Calculated properties

| Formula | Symmetry | System | Theory | Remark | Highest phonon wavenumber at q = 0 (without LO–TO splitting) [1/cm] |
|---|---|---|---|---|---|
| δ′-NbN | P63/mmc | - | DFT-PBEsol | without LO-TO splitting | 662 |
| ordered Ge0.25Si0.75O2 | No. 65 | +1.5% biaxial strain parallel to (010) | rigid-ion Morse (force field) | without LO-TO splitting | 1001 |
| ordered In0.5Al0.5P | No. 115 | +1.6% equibiaxial strain in (001), other strain components zero | GFN1-xTB (tight binding) | without LO-TO splitting | 339 |
| ordered In0.5Ga0.5Se | - | free-standing 2D crystal, uniaxial ε = +1% along the shortest lattice translation | PET-OMat-S+D3(BJ) (machine-learned potential) | without LO-TO splitting | 261 |
| δ-TaN | Fm-3m | - | revPBE | without LO-TO splitting | 387 |
| Nb3W3Co6Ag | No. 8 | - | PET-OMat-S (machine-learned potential) | without LO-TO splitting | 373 |
| K2GaBO4 | No. 216 | at 2.5 GPa | PET-OMAD-S (machine-learned potential) | without LO-TO splitting | 1044 |
| Na2Li2OS | No. 166 | - | DFT-PBE | doubtful; without LO-TO splitting | 420 |
| ThGa2 | No. 141 | +1.6% biaxial strain parallel to (001) | DFT-r2SCAN | without LO-TO splitting | 263 |
| ordered PbTe0.5S0.5 | No. 115 | - | PET-OMat-S (machine-learned potential) | without LO-TO splitting | 180 |
| Ba2SrZr3O9 | No. 65 | - | MACE-MPA-0 (machine-learned potential) | without LO-TO splitting | 763 |
| ordered Zn0.5Hg0.5Se0.5Te0.5 | No. 25 | -0.5% biaxial strain parallel to (100) | SevenNet-0 (machine-learned potential) | without LO-TO splitting | 159 |